DFT results

SrMnRhP2 [I-4m2] / DFT-r2SCAN / largest spin moment within a sphere 3.07 μB
Ra2PtH6 [No. 64] / DFT-r2SCAN / electron density of states mass 1.1 m_e / effective density of conduction states at 300 K 2.7e+19 per cm³ / distance to the next conduction band 0.00 eV / hole mass 0.76 m_e / hole density of states mass 9.3 m_e / effective density of valence states at 300 K 7.1e+20 per cm³
Hf2Fe9Al8 [R-3m] / DFT-r2SCAN / volume 13.9 Å³ per atom
Mn2Se3 [No. 164] / r2SCAN+rVV10 / magnetisation 0.89 T / spin polarisation at Fermi level 100 %